{"formula": "Zn₂HgCd₃Te₆", "sg": "P1", "xc": "PBEsol", "electron effective mass [electron masses]": 0.04}
{"formula": "P2S3", "sg": "P-1", "xc": "PBE+D3(BJ)", "electron effective mass [electron masses]": 1.01}
{"formula": "ZrSiGeO₆", "sg": "P2", "xc": "revPBE", "electron effective mass [electron masses]": 1.00}
{"formula": "Zn₂PBr", "sg": "R3m", "case": "2D sheet, 1-layer", "xc": "PBE+D3(BJ)", "electron effective mass [electron masses]": 0.24}
{"formula": "copper iodide", "sg": "P3m1", "case": "2D sheet, number of layers: 4", "xc": "GLLB-SC", "electron effective mass [electron masses]": 0.29}
{"formula": "GaInAl₂N₄", "sg": "Cm", "xc": "r2SCAN", "electron effective mass [electron masses]": 0.22}
{"formula": "In₄Te₃S₃", "sg": "P1", "xc": "optB86b-vdW", "electron effective mass [electron masses]": 0.13}
{"formula": "MgCd2ZnTe2Se2", "sg": "P1", "xc": "PBE", "electron effective mass [electron masses]": 0.09}
{"formula": "MoWS₂Te₂", "sg": "Cm", "case": "2D sheet, number of layers: 2", "xc": "rev-vdW-DF2", "electron effective mass [electron masses]": 0.51}
{"formula": "GaInHgTe₄", "sg": "I-4", "xc": "SCAN", "electron effective mass [electron masses]": 0.08}
{"formula": "δ-gallium selenide", "xc": "PBE+D3(BJ)", "electron effective mass [electron masses]": 0.11, "expt.": "GaSe (phase not stated): electron mass = 0.5 m_e (in the basal plane)"}
{"formula": "HfSSe", "sg": "Cm", "xc": "PBE", "remark": "doubtful", "electron effective mass [electron masses]": 0.49}
{"formula": "VGaC₂", "sg": "P6₃mc", "xc": "WC", "electron effective mass [electron masses]": 0.64}
{"formula": "Cs2RbSn3Br9", "sg": "P-3m1", "xc": "PBE", "electron effective mass [electron masses]": 0.13}
{"formula": "CdZnHg₂Te₄", "sg": "I-42m", "xc": "r2SCAN", "electron effective mass [electron masses]": 0.03}
{"formula": "SnGe₂N₄", "sg": "I-42d", "xc": "PBEsol", "electron effective mass [electron masses]": 0.15}
{"formula": "CaPbTi2O5S", "sg": "Amm2", "xc": "PW91", "remark": "doubtful", "electron effective mass [electron masses]": 0.98}
{"formula": "VNbBi₂O₈", "sg": "I-4m2", "xc": "LAK", "remark": "doubtful", "electron effective mass [electron masses]": 2.54}
{"formula": "AlInO₃", "sg": "Cc", "xc": "PBE", "electron effective mass [electron masses]": 0.39}
{"formula": "TaSbO5", "sg": "Cc", "xc": "mBJ", "electron effective mass [electron masses]": 0.74}
{"formula": "Mg2GeSiN4", "sg": "P21", "xc": "r2SCAN", "electron effective mass [electron masses]": 0.32}
{"formula": "NbTaLu₂O₈", "sg": "Immm", "xc": "PBE", "remark": "doubtful", "electron effective mass [electron masses]": 1.04}
{"formula": "Sn₂SSe", "sg": "P2₁/m", "case": "2D sheet, 1-layer", "xc": "rev-vdW-DF2", "electron effective mass [electron masses]": 0.20}
{"formula": "scandium tantalate", "sg": "I-4m2", "xc": "PBE", "remark": "doubtful", "electron effective mass [electron masses]": 0.50}
{"formula": "beta-H₂NiO₂", "case": "2D sheet, 1-layer", "xc": "LDA", "electron effective mass [electron masses]": 2.04}
{"formula": "Ge₂BiSb₃Se₈", "sg": "Cm", "xc": "r2SCAN", "remark": "doubtful: the gap is so narrow that the bands may be inverted", "electron effective mass [electron masses]": 0.11}
{"formula": "RbCsSBr₃I₃", "sg": "R3m", "xc": "PBE", "remark": "doubtful", "electron effective mass [electron masses]": 0.27}
{"formula": "Pb₃MgI₈", "sg": "P2/m", "xc": "PBE+D3(BJ)", "electron effective mass [electron masses]": 0.39}
{"formula": "WMoSe4", "sg": "Pmma", "case": "sheet, 1 layer", "xc": "LDA", "electron effective mass [electron masses]": 0.44}
{"formula": "titanium orthosilicate", "sg": "I4₁md", "xc": "PBE", "electron effective mass [electron masses]": 1.98}
{"formula": "TiSiC2", "sg": "R3m", "xc": "LAK", "electron effective mass [electron masses]": 0.71}
{"formula": "PdAsP", "sg": "Cc", "xc": "PBE", "electron effective mass [electron masses]": 0.30}